Simulation summary

At the r²SCAN+SOC level, Ba3In2Bi4 (space group C2/m) (remark: doubtful: it includes the strain energy of another functional's geometry) shows an enthalpy of formation of -0.81 eV per atom.